Relaxed structures from a DFT study of these cases:
- a 2-atom Re cluster on α-cristobalite SiO2(101) with 4.9 F per nm²
- a single Re adatom on α-cristobalite SiO2(101) with 4.9 F per nm²
- a 3-atom Re cluster on α-cristobalite SiO2(101) with 4.9 F per nm²
- a 4-atom Re cluster on α-cristobalite SiO2(101) with 4.9 F per nm²
- a 5-atom Re cluster on α-cristobalite SiO2(101) with 4.9 F per nm²
- a 6-atom Re cluster on α-cristobalite SiO2(101) with 4.9 F per nm²

They can include metastable forms and reference structures, such as a clean host or a free molecule. Learned potentials proposed many of the starting structures, and made any amorphous part.

A slab (F8H8O56Re4Si32), relaxed in r2SCAN+rVV10 with the first 40 atoms held:
108
Lattice="12.8567 0 0 -2.0524 12.6918 0 0 0 26.7" pbc="T T F"
H 7.08 2.814 2
H 3.353 5.987 2
H -0.375 9.16 2
H 8.755 12.333 2
H 1.73 0.184 2.474
H 10.859 3.357 2.474
H 7.132 6.53 2.474
H 3.405 9.703 2.474
O 5.86 1.102 3.332
O 2.133 4.275 3.332
O 11.262 7.448 3.332
O 7.535 10.621 3.332
Si 6.589 2.542 3.355
Si 2.862 5.715 3.355
Si -0.866 8.888 3.355
Si 8.264 12.061 3.355
Si 2.254 0.294 3.843
O 9.267 0.518 3.774
Si 11.383 3.467 3.843
O 5.539 3.691 3.774
Si 7.656 6.64 3.843
O 1.812 6.864 3.774
Si 3.929 9.813 3.843
O 10.941 10.037 3.774
O 0 2.816 3.898
O 9.129 5.989 3.898
O 5.402 9.162 3.898
O 1.675 12.335 3.898
Si 5.232 0.017 4.345
O 2.383 1.84 4.29
Si 1.505 3.19 4.345
O 11.512 5.013 4.29
Si 10.634 6.363 4.345
O 7.785 8.186 4.29
Si 6.907 9.536 4.345
O 4.058 11.359 4.29
O 7.806 2.578 4.414
O 4.078 5.75 4.414
O 0.351 8.923 4.414
O 9.48 12.096 4.414
Si 5.376 4.888 4.848
Si 1.65 8.071 4.842
Si 10.777 11.243 4.831
Si 9.102 1.717 4.852
O 10.407 2.674 4.862
O 6.682 5.841 4.861
O 2.953 9.022 4.868
O -0.771 12.189 4.87
O 5.26 0.633 5.835
O 1.54 3.821 5.833
O 10.658 6.995 5.839
O 6.987 10.111 5.855
O 8.909 1.121 6.332
O 5.172 4.255 6.311
O 10.563 10.642 6.316
O 1.401 7.565 6.358
Si 4.763 0.384 7.347
O 0.227 2.111 7.303
Si 0.995 3.533 7.323
O 9.403 5.251 7.326
Si 10.139 6.678 7.33
O 5.586 8.451 7.316
Si 6.293 9.888 7.303
O 1.935 11.629 7.351
O 5.377 11.165 7.588
O 3.69 1.525 7.741
O -0.045 4.696 7.739
Si 9.486 1.245 7.84
Si 5.794 4.473 7.793
O 3.546 6.948 7.767
Si 2.09 7.582 7.815
O 9.089 7.831 7.797
Si -1.667 10.826 7.783
O 10.979 0.596 7.889
O 7.258 3.783 7.867
O -0.206 10.132 7.851
O 5.96 6.029 8.126
O 9.657 2.806 8.249
O -1.511 12.364 8.218
Si 12.477 1.001 8.296
Si 8.76 4.136 8.307
Si 1.278 10.526 8.286
O 5.954 0.412 8.406
O 2.2 3.558 8.389
O 11.358 6.754 8.385
Si 5.026 7.357 8.443
O 2.189 9.164 8.381
O 7.547 9.874 8.442
Si 3.531 2.741 8.796
O 4.807 3.715 8.823
Si -0.202 5.892 8.807
O 1.105 6.834 8.845
Si 8.942 9.09 8.757
O 10.212 10.049 8.809
O 8.527 0.478 8.856
Si 5.166 12.156 8.919
F 12.533 1.554 9.765
F 8.792 4.731 9.764
F 1.311 10.999 9.806
F 3.333 2.151 10.234
F -0.419 5.319 10.246
Re 3.572 9.557 10.214
F 8.655 8.684 10.281
Re 6.33 9.53 10.36
Re 4.896 7.795 10.792
Re 4.933 11.182 11.103
F 4.769 6.62 12.244
F 4.855 12 12.784

A slab (F8H8O56Re4Si32, net moment 2 μB), relaxed in PBEsol with the first 40 atoms held:
108
Lattice="12.8567 0 0 -2.0524 12.6918 0 0 0 26.7" pbc="T T F"
H 7.08 2.814 2
H 3.353 5.987 2
H -0.375 9.16 2
H 8.755 12.333 2
H 1.73 0.184 2.474
H 10.859 3.357 2.474
H 7.132 6.53 2.474
H 3.405 9.703 2.474
O 5.86 1.102 3.332
O 2.133 4.275 3.332
O 11.262 7.448 3.332
O 7.535 10.621 3.332
Si 6.589 2.542 3.355
Si 2.862 5.715 3.355
Si -0.866 8.888 3.355
Si 8.264 12.061 3.355
Si 2.254 0.294 3.843
O 9.267 0.518 3.774
Si 11.383 3.467 3.843
O 5.539 3.691 3.774
Si 7.656 6.64 3.843
O 1.812 6.864 3.774
Si 3.929 9.813 3.843
O 10.941 10.037 3.774
O 0 2.816 3.898
O 9.129 5.989 3.898
O 5.402 9.162 3.898
O 1.675 12.335 3.898
Si 5.232 0.017 4.345
O 2.383 1.84 4.29
Si 1.505 3.19 4.345
O 11.512 5.013 4.29
Si 10.634 6.363 4.345
O 7.785 8.186 4.29
Si 6.907 9.536 4.345
O 4.058 11.359 4.29
O 7.806 2.578 4.414
O 4.078 5.75 4.414
O 0.351 8.923 4.414
O 9.48 12.096 4.414
Si 9.106 1.718 4.859
O 10.414 2.675 4.883
Si 5.379 4.891 4.857
O 6.686 5.848 4.883
Si 1.652 8.064 4.858
O 2.96 9.021 4.883
Si 10.784 11.237 4.863
O -0.768 12.197 4.881
O 5.268 0.647 5.842
O 1.529 3.806 5.848
O 10.651 6.988 5.846
O 6.931 10.16 5.845
O 8.895 1.132 6.355
O 5.169 4.3 6.351
O 1.442 7.484 6.357
O 10.61 10.651 6.363
Si 4.705 0.364 7.333
Si 0.968 3.542 7.347
O 9.362 5.255 7.339
Si 10.105 6.696 7.343
O 5.623 8.436 7.332
Si 6.363 9.878 7.335
O 1.915 11.608 7.313
O 0.215 2.107 7.359
O 3.645 1.515 7.747
O 5.308 11.036 7.746
O -0.074 4.711 7.752
O 9.032 7.839 7.766
O 10.968 0.596 7.93
Si 9.501 1.272 7.857
O 7.246 3.765 7.924
Si 5.777 4.443 7.851
O 3.524 6.936 7.923
Si 2.054 7.611 7.858
Si -1.672 10.809 7.882
O -0.189 10.157 7.984
O 9.654 2.821 8.306
O 5.939 5.996 8.288
Si 5.03 7.328 8.35
O 2.224 9.168 8.295
Si 1.335 10.507 8.343
O -1.528 12.363 8.302
O 5.905 0.409 8.418
Si 12.47 1 8.373
O 2.185 3.582 8.418
Si 8.752 4.157 8.358
O 11.315 6.754 8.411
O 7.569 9.921 8.414
Si 3.488 2.719 8.824
Si -0.238 5.904 8.845
Si 8.879 9.065 8.809
O 10.172 10.008 8.847
Si 5.159 12.237 8.825
O 8.515 0.491 8.872
O 4.794 3.667 8.87
O 1.086 6.826 8.879
F 12.489 1.581 9.84
F 8.775 4.744 9.824
F 5.073 7.907 9.819
F 1.562 11.186 9.799
F 3.287 2.12 10.267
F -0.447 5.269 10.273
F 8.586 8.458 10.266
F 4.943 11.642 10.268
Re 0.358 10.421 11.718
Re -0.491 8.359 11.918
Re 10.203 8.859 12.195
Re -1.738 10.886 12.374

A slab (F8H8O56Re4Si32, net moment 2 μB), relaxed in rev-vdW-DF2 with the first 40 atoms held:
108
Lattice="12.8567 0 0 -2.0524 12.6918 0 0 0 26.7" pbc="T T F"
H 7.08 2.814 2
H 3.353 5.987 2
H -0.375 9.16 2
H 8.755 12.333 2
H 1.73 0.184 2.474
H 10.859 3.357 2.474
H 7.132 6.53 2.474
H 3.405 9.703 2.474
O 5.86 1.102 3.332
O 2.133 4.275 3.332
O 11.262 7.448 3.332
O 7.535 10.621 3.332
Si 6.589 2.542 3.355
Si 2.862 5.715 3.355
Si -0.866 8.888 3.355
Si 8.264 12.061 3.355
Si 2.254 0.294 3.843
O 9.267 0.518 3.774
Si 11.383 3.467 3.843
O 5.539 3.691 3.774
Si 7.656 6.64 3.843
O 1.812 6.864 3.774
Si 3.929 9.813 3.843
O 10.941 10.037 3.774
O 0 2.816 3.898
O 9.129 5.989 3.898
O 5.402 9.162 3.898
O 1.675 12.335 3.898
Si 5.232 0.017 4.345
O 2.383 1.84 4.29
Si 1.505 3.19 4.345
O 11.512 5.013 4.29
Si 10.634 6.363 4.345
O 7.785 8.186 4.29
Si 6.907 9.536 4.345
O 4.058 11.359 4.29
O 7.806 2.578 4.414
O 4.078 5.75 4.414
O 0.351 8.923 4.414
O 9.48 12.096 4.414
Si 9.104 1.715 4.865
O 10.415 2.674 4.893
Si 5.377 4.888 4.864
O 6.688 5.848 4.893
Si 1.65 8.061 4.864
O 2.962 9.02 4.893
Si 10.782 11.233 4.87
O -0.765 12.196 4.891
O 5.27 0.667 5.838
O 1.528 3.817 5.849
O 10.659 6.998 5.845
O 6.927 10.175 5.842
O 8.885 1.114 6.358
O 5.159 4.285 6.355
O 1.429 7.465 6.358
O 10.597 10.632 6.368
Si 4.684 0.368 7.32
O 0.207 2.093 7.333
Si 0.948 3.541 7.341
O 9.356 5.249 7.318
Si 10.086 6.703 7.335
O 5.62 8.428 7.314
Si 6.346 9.883 7.329
O 1.904 11.6 7.266
O 3.609 1.509 7.736
O -0.107 4.705 7.742
O 9.002 7.847 7.737
O 5.274 11.031 7.739
O 10.964 0.569 7.934
Si 9.495 1.252 7.863
O 7.244 3.743 7.926
Si 5.772 4.424 7.857
O 3.52 6.913 7.921
Si 2.048 7.595 7.859
Si -1.677 10.783 7.888
O -0.192 10.125 7.986
O 9.661 2.809 8.299
Si 8.756 4.148 8.346
O 5.942 5.984 8.287
Si 5.03 7.319 8.34
O 2.232 9.159 8.281
Si 1.339 10.502 8.314
O -1.522 12.344 8.303
O 5.875 0.408 8.423
Si 12.472 0.984 8.361
O 2.157 3.582 8.428
O 11.288 6.762 8.422
O 7.554 9.938 8.411
Si 3.461 2.709 8.827
Si -0.264 5.898 8.842
Si 8.852 9.057 8.809
Si 5.129 12.23 8.828
O 8.496 0.478 8.876
O 4.778 3.65 8.873
O 1.064 6.823 8.882
O 10.167 9.983 8.862
F 12.501 1.591 9.825
F 8.787 4.752 9.812
F 5.07 7.917 9.808
F 1.55 11.194 9.763
F 8.551 8.419 10.245
F 3.259 2.092 10.268
F -0.475 5.261 10.273
F 4.909 11.621 10.27
Re 0.303 10.53 11.827
Re -0.52 8.451 12.092
Re 10.158 8.931 12.391
Re 11.041 10.993 12.462

A slab (F8H8O56Re4Si32, net moment 2 μB), relaxed in PBEsol with the first 40 atoms held:
108
Lattice="12.8567 0 0 -2.0524 12.6918 0 0 0 26.7" pbc="T T F"
H 7.08 2.814 2
H 3.353 5.987 2
H -0.375 9.16 2
H 8.755 12.333 2
H 1.73 0.184 2.474
H 10.859 3.357 2.474
H 7.132 6.53 2.474
H 3.405 9.703 2.474
O 5.86 1.102 3.332
O 2.133 4.275 3.332
O 11.262 7.448 3.332
O 7.535 10.621 3.332
Si 6.589 2.542 3.355
Si 2.862 5.715 3.355
Si -0.866 8.888 3.355
Si 8.264 12.061 3.355
Si 2.254 0.294 3.843
O 9.267 0.518 3.774
Si 11.383 3.467 3.843
O 5.539 3.691 3.774
Si 7.656 6.64 3.843
O 1.812 6.864 3.774
Si 3.929 9.813 3.843
O 10.941 10.037 3.774
O 0 2.816 3.898
O 9.129 5.989 3.898
O 5.402 9.162 3.898
O 1.675 12.335 3.898
Si 5.232 0.017 4.345
O 2.383 1.84 4.29
Si 1.505 3.19 4.345
O 11.512 5.013 4.29
Si 10.634 6.363 4.345
O 7.785 8.186 4.29
Si 6.907 9.536 4.345
O 4.058 11.359 4.29
O 7.806 2.578 4.414
O 4.078 5.75 4.414
O 0.351 8.923 4.414
O 9.48 12.096 4.414
Si 9.107 1.713 4.878
O 10.414 2.673 4.879
Si 5.378 4.891 4.859
O 6.684 5.85 4.881
Si 1.651 8.064 4.856
O 2.959 9.023 4.882
Si 10.78 11.236 4.856
O -0.768 12.193 4.882
O 5.238 0.644 5.845
O 1.55 3.842 5.832
O 10.669 7.011 5.835
O 6.938 10.152 5.848
O 10.571 10.639 6.347
O 8.933 1.135 6.391
O 5.168 4.307 6.356
O 1.444 7.476 6.35
Si 4.627 0.381 7.319
O 0.232 2.146 7.301
Si 0.974 3.588 7.323
O 9.246 5.382 7.298
Si 10.072 6.774 7.322
Si 6.362 9.877 7.333
O 1.819 11.642 7.325
O 5.61 8.445 7.352
O 3.605 1.561 7.729
O -0.079 4.752 7.716
O 9.067 7.984 7.712
O 5.281 11.043 7.688
Si -1.689 10.814 7.847
O 11.016 0.646 7.925
Si 9.563 1.367 7.897
O 7.231 3.782 7.947
Si 5.762 4.456 7.863
Si 2.032 7.644 7.855
O 3.495 6.958 7.958
O -0.241 10.094 7.959
O 9.712 2.962 8.118
O -1.473 12.378 8.217
Si 12.537 1.019 8.314
Si 8.737 4.232 8.317
O 5.913 6.01 8.301
O 2.204 9.206 8.262
O 5.838 0.399 8.406
O 2.168 3.633 8.416
O 11.266 6.768 8.418
Si 5.008 7.342 8.373
O 7.539 9.972 8.438
Si 1.268 10.517 8.352
Si 5.094 12.234 8.747
O 8.471 0.519 8.83
Si 3.46 2.752 8.826
Si -0.267 5.93 8.816
Si 8.874 9.139 8.833
O 4.773 3.683 8.878
O 1.021 6.904 8.873
O 10.152 10.121 8.892
F -0.113 1.605 9.791
F 8.807 4.871 9.773
F 5.054 7.927 9.839
F 1.335 11.094 9.82
F 5.01 11.699 10.237
F 3.235 2.137 10.256
F -0.457 5.315 10.251
F 8.676 8.501 10.256
Re 8.96 1.046 10.898
Re 11.041 1.379 11.714
Re 8.716 3.035 11.94
Re 9.67 1.696 13.458

A slab (F8H8O56Re4Si32, net moment 2 μB), relaxed in rev-vdW-DF2 with the first 40 atoms held:
108
Lattice="12.8567 0 0 -2.0524 12.6918 0 0 0 26.7" pbc="T T F"
H 7.08 2.814 2
H 3.353 5.987 2
H -0.375 9.16 2
H 8.755 12.333 2
H 1.73 0.184 2.474
H 10.859 3.357 2.474
H 7.132 6.53 2.474
H 3.405 9.703 2.474
O 5.86 1.102 3.332
O 2.133 4.275 3.332
O 11.262 7.448 3.332
O 7.535 10.621 3.332
Si 6.589 2.542 3.355
Si 2.862 5.715 3.355
Si -0.866 8.888 3.355
Si 8.264 12.061 3.355
Si 2.254 0.294 3.843
O 9.267 0.518 3.774
Si 11.383 3.467 3.843
O 5.539 3.691 3.774
Si 7.656 6.64 3.843
O 1.812 6.864 3.774
Si 3.929 9.813 3.843
O 10.941 10.037 3.774
O 0 2.816 3.898
O 9.129 5.989 3.898
O 5.402 9.162 3.898
O 1.675 12.335 3.898
Si 5.232 0.017 4.345
O 2.383 1.84 4.29
Si 1.505 3.19 4.345
O 11.512 5.013 4.29
Si 10.634 6.363 4.345
O 7.785 8.186 4.29
Si 6.907 9.536 4.345
O 4.058 11.359 4.29
O 7.806 2.578 4.414
O 4.078 5.75 4.414
O 0.351 8.923 4.414
O 9.48 12.096 4.414
Si 9.104 1.71 4.879
O 10.415 2.671 4.89
Si 5.376 4.888 4.866
O 6.686 5.848 4.891
Si 1.65 8.061 4.863
O 2.961 9.021 4.892
Si 10.779 11.233 4.863
O -0.766 12.192 4.892
O 5.242 0.66 5.842
O 1.548 3.852 5.833
O 10.668 7.023 5.835
O 6.95 10.162 5.847
O 8.911 1.112 6.387
O 5.155 4.29 6.359
O 1.435 7.46 6.355
O 10.56 10.623 6.351
Si 4.631 0.388 7.318
O 0.219 2.126 7.269
Si 0.953 3.578 7.316
O 9.262 5.346 7.266
Si 10.059 6.762 7.318
O 5.596 8.454 7.336
Si 6.357 9.888 7.328
O 1.847 11.63 7.317
O 3.588 1.554 7.731
O -0.114 4.734 7.712
O 9.03 7.955 7.714
O 5.286 11.073 7.668
O 11.005 0.622 7.949
Si 9.55 1.336 7.885
O 7.229 3.757 7.943
Si 5.759 4.441 7.865
Si 2.03 7.62 7.862
O -0.23 10.082 7.949
Si -1.688 10.792 7.852
O 3.498 6.931 7.955
O 9.699 2.922 8.166
O -1.476 12.361 8.222
Si 12.536 1.009 8.31
Si 8.738 4.217 8.31
O 5.927 6.003 8.285
O 2.213 9.185 8.269
Si 1.282 10.506 8.345
O 5.847 0.43 8.405
O 2.14 3.623 8.423
O 11.247 6.764 8.426
Si 5.013 7.335 8.359
O 7.528 9.97 8.446
Si 3.44 2.747 8.834
Si -0.288 5.913 8.821
Si 8.857 9.119 8.839
Si 5.094 12.246 8.755
O 8.485 0.522 8.879
O 4.759 3.679 8.884
O 1.014 6.876 8.878
O 10.153 10.084 8.894
F -0.119 1.625 9.77
F 8.811 4.872 9.756
F 5.064 7.928 9.828
F 1.344 11.101 9.812
F 4.972 11.654 10.223
F 3.22 2.122 10.266
F -0.483 5.285 10.255
F 8.652 8.477 10.265
Re 8.961 0.994 11.028
Re 11.027 1.348 11.904
Re 8.632 2.945 12.149
Re 9.607 1.573 13.641

A slab (F8H8O56Re5Si32, net moment 3 μB), relaxed in r2SCAN+rVV10 with the first 40 atoms held:
109
Lattice="12.8567 0 0 -2.0524 12.6918 0 0 0 26.7" pbc="T T F"
H 7.08 2.814 2
H 3.353 5.987 2
H -0.375 9.16 2
H 8.755 12.333 2
H 1.73 0.184 2.474
H 10.859 3.357 2.474
H 7.132 6.53 2.474
H 3.405 9.703 2.474
O 5.86 1.102 3.332
O 2.133 4.275 3.332
O 11.262 7.448 3.332
O 7.535 10.621 3.332
Si 6.589 2.542 3.355
Si 2.862 5.715 3.355
Si -0.866 8.888 3.355
Si 8.264 12.061 3.355
Si 2.254 0.294 3.843
O 9.267 0.518 3.774
Si 11.383 3.467 3.843
O 5.539 3.691 3.774
Si 7.656 6.64 3.843
O 1.812 6.864 3.774
Si 3.929 9.813 3.843
O 10.941 10.037 3.774
O 0 2.816 3.898
O 9.129 5.989 3.898
O 5.402 9.162 3.898
O 1.675 12.335 3.898
Si 5.232 0.017 4.345
O 2.383 1.84 4.29
Si 1.505 3.19 4.345
O 11.512 5.013 4.29
Si 10.634 6.363 4.345
O 7.785 8.186 4.29
Si 6.907 9.536 4.345
O 4.058 11.359 4.29
O 7.806 2.578 4.414
O 4.078 5.75 4.414
O 0.351 8.923 4.414
O 9.48 12.096 4.414
Si 9.103 1.718 4.845
Si 5.376 4.891 4.845
Si 1.65 8.067 4.843
O 10.407 2.674 4.866
O 6.68 5.846 4.866
O 2.956 9.017 4.865
Si 10.782 11.238 4.851
O -0.776 12.197 4.863
O 5.265 0.653 5.83
O 1.527 3.816 5.837
O 10.646 6.986 5.839
O 6.932 10.163 5.834
O 8.896 1.122 6.329
O 5.169 4.293 6.328
O 1.444 7.478 6.328
O 10.612 10.648 6.341
O 1.919 11.575 7.237
Si 4.69 0.33 7.303
O 0.216 2.074 7.276
Si 0.963 3.505 7.315
O 9.338 5.245 7.292
Si 10.089 6.675 7.32
O 5.645 8.418 7.293
Si 6.358 9.867 7.311
O 3.634 1.474 7.73
O 5.305 11.011 7.73
Si 9.49 1.256 7.826
Si 5.763 4.423 7.825
O -0.095 4.642 7.754
Si 2.059 7.613 7.818
O 9.043 7.821 7.769
Si -1.658 10.796 7.849
O 10.96 0.597 7.903
O 7.231 3.759 7.904
O 3.529 6.949 7.876
O -0.187 10.152 7.951
Si 12.469 0.986 8.302
O 9.633 2.807 8.258
Si 8.74 4.142 8.305
O 5.915 5.974 8.256
Si 5.034 7.317 8.299
O 2.197 9.155 8.262
Si 1.336 10.515 8.318
O -1.541 12.351 8.265
O 5.892 0.371 8.381
O 2.167 3.526 8.389
O 11.303 6.682 8.381
O 7.566 9.902 8.38
O 8.499 0.472 8.822
Si 3.478 2.681 8.791
O 4.771 3.638 8.819
Si -0.228 5.879 8.781
O 1.094 6.774 8.793
Si 8.882 9.072 8.769
O 10.166 10.012 8.801
Si 5.145 12.219 8.793
F 12.51 1.612 9.747
F 1.528 11.209 9.712
F 8.793 4.742 9.759
F 5.079 7.906 9.757
F 3.28 2.101 10.233
F -0.378 5.231 10.243
F 8.619 8.507 10.24
F 4.952 11.629 10.23
Re -0.467 7.045 11.875
Re 10.441 8.138 11.885
Re -0.808 9.806 12.094
Re -1.132 12.044 12.131
Re 1.148 8.587 12.159

A slab (F8H8O56Re5Si32, net moment 1 μB), relaxed in r2SCAN+rVV10 with the first 40 atoms held:
109
Lattice="12.8567 0 0 -2.0524 12.6918 0 0 0 26.7" pbc="T T F"
H 7.08 2.814 2
H 3.353 5.987 2
H -0.375 9.16 2
H 8.755 12.333 2
H 1.73 0.184 2.474
H 10.859 3.357 2.474
H 7.132 6.53 2.474
H 3.405 9.703 2.474
O 5.86 1.102 3.332
O 2.133 4.275 3.332
O 11.262 7.448 3.332
O 7.535 10.621 3.332
Si 6.589 2.542 3.355
Si 2.862 5.715 3.355
Si -0.866 8.888 3.355
Si 8.264 12.061 3.355
Si 2.254 0.294 3.843
O 9.267 0.518 3.774
Si 11.383 3.467 3.843
O 5.539 3.691 3.774
Si 7.656 6.64 3.843
O 1.812 6.864 3.774
Si 3.929 9.813 3.843
O 10.941 10.037 3.774
O 0 2.816 3.898
O 9.129 5.989 3.898
O 5.402 9.162 3.898
O 1.675 12.335 3.898
Si 5.232 0.017 4.345
O 2.383 1.84 4.29
Si 1.505 3.19 4.345
O 11.512 5.013 4.29
Si 10.634 6.363 4.345
O 7.785 8.186 4.29
Si 6.907 9.536 4.345
O 4.058 11.359 4.29
O 7.806 2.578 4.414
O 4.078 5.75 4.414
O 0.351 8.923 4.414
O 9.48 12.096 4.414
Si 9.103 1.717 4.847
Si 5.374 4.895 4.844
Si 1.643 8.063 4.844
Si 10.776 11.237 4.848
O 10.407 2.675 4.867
O 6.688 5.833 4.866
O 2.945 9.02 4.862
O -0.776 12.194 4.864
O 5.309 0.655 5.826
O 1.555 3.826 5.831
O 10.661 6.978 5.841
O 6.98 10.202 5.811
O 8.904 1.131 6.337
O 5.171 4.304 6.343
O 1.393 7.48 6.331
O 10.585 10.651 6.34
Si 4.785 0.398 7.325
O 0.253 2.141 7.332
Si 1.034 3.548 7.325
O 5.917 8.376 7.322
Si 6.491 9.866 7.314
O 1.898 11.713 7.324
Si 10.2 6.752 7.368
O 9.506 5.299 7.479
O 3.704 7.094 7.48
O 3.83 1.631 7.73
Si 2.237 7.677 7.704
O 5.386 10.977 7.73
Si 9.531 1.254 7.823
O 7.302 3.842 7.83
Si 5.842 4.522 7.788
O 0.028 4.735 7.764
O 9.168 7.899 7.812
O -0.156 10.155 7.849
Si -1.625 10.817 7.815
O 11.015 0.622 7.857
O 2.269 9.236 8.116
O -1.476 12.378 8.208
Si 12.513 0.999 8.3
O 9.654 2.802 8.271
O 5.924 6.022 8.329
O 11.502 6.859 8.339
O 7.732 10.037 8.341
Si 1.347 10.536 8.271
O 5.997 0.363 8.385
O 2.256 3.567 8.375
Si 8.796 4.157 8.361
Si 5.048 7.491 8.433
O 8.583 0.438 8.836
Si 3.562 2.764 8.834
Si -0.083 5.985 8.758
O 1.302 6.864 8.831
Si 8.973 9.141 8.83
Si 5.234 12.178 8.79
O 4.872 3.763 8.921
O 10.299 10.052 8.876
F 12.533 1.549 9.772
F 1.396 11.036 9.76
F 8.731 4.638 9.854
F 3.373 2.105 10.237
F 5.012 11.576 10.224
F -0.218 5.508 10.255
F 8.706 8.593 10.272
Re 4.623 5.402 10.523
Re 2.631 6.484 10.683
Re 4.357 7.975 10.675
Re 5.719 7.017 12.361
Re 4.077 5.491 12.72
F 7.128 7.698 13.391

A slab (F8H8O56Re5Si32, net moment 3 μB), relaxed in r2SCAN+rVV10 with the first 40 atoms held:
109
Lattice="12.8567 0 0 -2.0524 12.6918 0 0 0 26.7" pbc="T T F"
H 7.08 2.814 2
H 3.353 5.987 2
H -0.375 9.16 2
H 8.755 12.333 2
H 1.73 0.184 2.474
H 10.859 3.357 2.474
H 7.132 6.53 2.474
H 3.405 9.703 2.474
O 5.86 1.102 3.332
O 2.133 4.275 3.332
O 11.262 7.448 3.332
O 7.535 10.621 3.332
Si 6.589 2.542 3.355
Si 2.862 5.715 3.355
Si -0.866 8.888 3.355
Si 8.264 12.061 3.355
Si 2.254 0.294 3.843
O 9.267 0.518 3.774
Si 11.383 3.467 3.843
O 5.539 3.691 3.774
Si 7.656 6.64 3.843
O 1.812 6.864 3.774
Si 3.929 9.813 3.843
O 10.941 10.037 3.774
O 0 2.816 3.898
O 9.129 5.989 3.898
O 5.402 9.162 3.898
O 1.675 12.335 3.898
Si 5.232 0.017 4.345
O 2.383 1.84 4.29
Si 1.505 3.19 4.345
O 11.512 5.013 4.29
Si 10.634 6.363 4.345
O 7.785 8.186 4.29
Si 6.907 9.536 4.345
O 4.058 11.359 4.29
O 7.806 2.578 4.414
O 4.078 5.75 4.414
O 0.351 8.923 4.414
O 9.48 12.096 4.414
Si 9.103 1.718 4.845
Si 5.376 4.891 4.845
Si 1.65 8.067 4.843
O 10.407 2.674 4.867
O 6.68 5.846 4.867
O 2.957 9.017 4.865
Si 10.782 11.238 4.851
O -0.776 12.197 4.863
O 5.266 0.652 5.83
O 1.525 3.815 5.838
O 10.646 6.984 5.84
O 6.933 10.162 5.835
O 8.896 1.122 6.329
O 5.168 4.293 6.327
O 1.442 7.477 6.327
O 10.613 10.647 6.342
O 1.919 11.561 7.221
Si 4.687 0.317 7.301
O 0.212 2.062 7.266
Si 0.959 3.494 7.315
O 9.337 5.234 7.283
Si 10.087 6.665 7.319
O 5.647 8.405 7.281
Si 6.357 9.857 7.309
O 3.628 1.458 7.731
O 5.301 10.996 7.731
Si 9.485 1.25 7.828
Si 5.758 4.417 7.827
O -0.103 4.625 7.762
Si 2.058 7.606 7.816
O 9.04 7.808 7.774
O 10.956 0.592 7.906
O 7.228 3.754 7.905
O 3.529 6.945 7.872
Si -1.659 10.792 7.851
O -0.188 10.149 7.952
Si 12.466 0.981 8.3
O 9.627 2.8 8.265
Si 8.738 4.138 8.303
O 5.91 5.966 8.264
Si 5.033 7.313 8.295
O 2.194 9.147 8.266
Si 1.337 10.511 8.314
O -1.545 12.346 8.27
O 5.886 0.354 8.382
O 2.161 3.509 8.39
O 11.299 6.668 8.382
O 7.561 9.886 8.383
O 8.493 0.461 8.817
Si 3.474 2.666 8.791
O 4.766 3.624 8.813
Si -0.23 5.868 8.783
O 1.096 6.755 8.783
Si 8.88 9.061 8.772
O 10.162 10.005 8.796
Si 5.141 12.205 8.793
F 12.511 1.617 9.741
F 5.078 7.915 9.748
F 1.544 11.223 9.698
F 8.794 4.748 9.753
F 3.28 2.089 10.234
F 8.625 8.502 10.246
F 4.952 11.616 10.231
F -0.375 5.218 10.251
Re -0.456 7.025 11.838
Re 10.467 8.142 11.883
Re -0.759 9.789 12.049
Re 1.185 8.548 12.086
Re -1.082 12.028 12.157
